Simulation summary

r2SCAN ΔSCF on r2SCAN+rVV10 geometries run on Ru(0001)-(2×2) with 0.25 ML of O in hcp sites, surface Ru atom (bonded to H and 9 Ru; 1.2 Å below the adsorbate-free surface's top heavy atom; one of 2 alike) beside intact adsorbed trisilylamine, at a coverage of 0.99/nm² (remark: its lab check passed, but had no case like this; at best metastable, as a reacted form is lower) finished: core-level Ru 3d5/2 binding energy (from the Fermi level, calibrated to one measured line) = 279.59 eV, core-level Ru 3d5/2 binding-energy shift (relative to the substrate's own line) = -0.40 eV, initial-state part of the Ru 3d5/2 shift (relative to the substrate's own line) = -0.39 eV, final-state (screening) part of the Ru 3d5/2 shift (relative to the substrate's own line) = -0.01 eV
r2SCAN ΔSCF on r2SCAN+rVV10 geometries run on clean RuAl(110) surface, surface Ru atom (bonded to 6 Al and 4 Ru, and to O of the adsorbate; 0.1 Å above the adsorbate-free surface's top heavy atom) beside intact adsorbed CO2, at a coverage of 1.00/nm² (remark: its lab check passed, but had no case like this; its calibration, in a metal, may not carry over) finished: core-level Ru 3d5/2 binding energy (from the Fermi level, calibrated to one measured line) = 278.87 eV